First-principles data

Q: What does GGA-PBEsol give for a neutral S-site vacancy (next to 1 Ta and 2 W) in a sheet of TaW₂SnS₈ (supercell of 36 atoms)?
A: The height between the outermost atoms is 3.267 Å, the mean outward shift of the defect site's first shell of neighbours is -0.026 Å and the largest shift of a host atom is 0.119 Å.

Task: estimate the r2SCAN meta-GGA result for a neutral Te vacancy (site 6 of 8) in a sheet of Zr2TiPdTe8 (36-atom cell).
Answer: height between the outermost atoms 3.797 Å, mean outward shift of the defect site's first shell of neighbours 0.391 Å and largest shift of a host atom 0.406 Å

Task: estimate the GGA-PBEsol result for a neutral Co vacancy in a sheet of CoCl3 (32-atom cell).
Answer: height between the outermost atoms 2.686 Å, mean outward shift of the defect site's first shell of neighbours 0.104 Å and largest shift of a host atom 0.142 Å

Q: What does HSE06 hybrid DFT give for a neutral I-site vacancy (next to 3 Sr) in a sheet of Sr₂CaI₆ (supercell of 45 atoms)?
A: The height between the outermost atoms is 3.762 Å, the mean outward shift of the defect site's first shell of neighbours is -0.038 Å and the largest shift of a host atom is 0.176 Å.

Q: What does HSE06 hybrid DFT give for a neutral Se-on-Te antisite defect (next to 2 Mo and 1 W) in a sheet of WMo₂Se₃Te₃ (supercell of 27 atoms)?
A: The height between the outermost atoms is 3.778 Å, the mean outward shift of the defect site's first shell of neighbours is -0.016 Å and the largest shift of a host atom is 0.061 Å.

Q: What does r2SCAN meta-GGA give for a neutral Sb vacancy (3-fold site) in a sheet of ScBiSb2Se6 (20-atom cell)?
A: The height between the outermost atoms is 6.651 Å, the mean outward shift of the defect site's first shell of neighbours is -0.086 Å and the largest shift of a host atom is 0.289 Å.

Q: What does HSE06 hybrid DFT give for a neutral Se-site vacancy (3-fold site) in a sheet of Bi₂SSe₂ (supercell of 35 atoms)?
A: The height between the outermost atoms is 6.807 Å, the mean outward shift of the defect site's first shell of neighbours is -0.096 Å and the largest shift of a host atom is 0.162 Å.

Q: What does HSE06+D3 give for a sheet of HfSeH2 (R-3m) (3 layers)?
A: The height between the outermost atoms is 26.01 Å and the mean spacing of the layers is 9.759 Å.

Q: What does HSE06 hybrid DFT give for a neutral Se-on-Zr antisite (next to 1 S, 4 Se and 1 Te) in a sheet of Zr3S2Se3Te (27-atom cell)?
A: The height between the outermost atoms is 3.536 Å, the mean outward shift of the defect site's first shell of neighbours is -0.013 Å and the largest shift of a host atom is 0.133 Å.

Q: What does HSE06 hybrid DFT give for a neutral Pd-site vacancy in a sheet of palladium(II) chloride (PdCl₂) (supercell of 36 atoms)?
A: The height between the outermost atoms is 3.361 Å, the mean outward shift of the defect site's first shell of neighbours is 0.220 Å and the largest shift of a host atom is 1.109 Å.

Task: estimate the HSE06 hybrid DFT result for Cl substituting for S in a sheet of SrS2O6 (25% Cl).
Answer: height between the outermost atoms 4.037 Å, mean distance from the doped site to its 3 nearest neighbours 1.474 Å and change in area per atom -4.508 %

Task: estimate the r2SCAN meta-GGA result for N at the O position in a sheet of tin monoxide (SnO) (25% N-doped).
Answer: height between the outermost atoms 2.201 Å, mean distance from the doped site to its 4 nearest neighbours 2.187 Å and change in area per atom 4.010 %